Computed values

- Pb₂IrLiO₆ in R3, magnesium dopant on a lithium site (Mg_Li), site fraction 1/4: PBEsol density of states within about 0.4 eV of the Fermi level 0.410 states/eV per atom
- AgIrZrSc(110) slab in F-43m, 7.0 Å thick: HSE06 work function 3.9 eV